Computed values

| formula | case | theory | remark | harmonic wavenumber [cm-1] | harmonic wavenumber (¹⁰B in place of ¹¹B at both of the defect's B) [cm-1] |
|---|---|---|---|---|---|
| gallium(III) nitride | boron dopant on a gallium site neighboring a boron dopant on a gallium site, charge +1, C1 symmetry, local vibrational mode: the 9th highest of 13 found about its light atoms, in a phonon gap | r2SCAN meta-GGA | its lab check passed, but had no case like this; further local modes may be missing | 442 | 446 |